First-principles data

Formula & Symmetry & System & Functional & Remark & Result \\
\hline
TiSeTe & - & isolated sheet & r²SCAN+D3(BJ)-ATM & doubtful: differences from other cells or methods may come from unequal k-meshes, smearings or other settings & average two-dimensional elastic modulus E$_{2D}$ 54.25 N/m \\
TiZrZn$_2$O$_6$ & C2/m & -1% biaxial strain in the (001) plane & PET-OMat-S (machine-learned potential) & - & volume per atom 12.7 A^3/atom \\
AgGd$_2$C$_{10}$ & Cmmm & - & PBE+U & - & unit-cell parameter a 5.411 angstrom; unit-cell parameter b 16.07 angstrom; c lattice constant 3.445 angstrom \\
WHfSi2 & P-6m2 & on the lattice of WTiSi2 & DFT (PBE) & - & lowest optical-branch frequency at the BZ center (negative for an imaginary mode) 116.1 1/cm \\
barium monoferrite (Fe$_2$BaS$_4$) & I4/m & - & r²SCAN+rVV10 & - & reciprocal of the direction-averaged inverse hole effective mass 1.802 m0; largest local magnetic moment (spin contribution) 3.243 μB \\
Pd$_2$Pt$_2$GeSi$_3$ & Pm & -1.5% uniaxial strain along [001] & DFT (r2SCAN) & - & near-Fermi-level density of states (DOS, window half-width ≈ 0.4 eV) 0.237 states/eV per atom; E$_{strained}$ − E$_{unstrained}$ 1.946 meV/atom; uniaxial stress (+ tensile, − compressive) -2.621 GPa \\
Mn$_3$Mg$_2$O$_8$ & C2/m & - & DFT (PBEsol) & - & volume per atom 10.0 A^3/atom \\
HfNiGeSi & Pm & - & DFT (PBE) & - & near-Fermi-level density of states (DOS, window half-width ≈ 0.2 eV) 0.541 states/eV per atom \\
Pt$_2$ZrCo$_2$ & I4/mmm & - & DFT (PBEsol) & - & electronic DOS g(E$_F$) 0.817 states/eV per atom; degree of spin polarisation around E$_F$ -46.16 %; largest local magnetic moment (spin contribution) 1.631 μB \\
Al$_8$O$_8$TeSe$_3$ & C2/m & at 5 GPa & PET-OMAD-S (machine-learned potential) & - & volume per atom 14.8 A^3/atom \\
Sn$_6$CSi$_3$ & Cm & - & DFT (PBEsol) & - & theoretical band-gap energy 0.00 eV \\
CuLi$_2$S$_2$ & I$\bar{4}$ & - & DFT (PBE) & doubtful & near-Fermi-level density of states (DOS, window half-width ≈ 0.4 eV) 0.589 states/eV per atom \\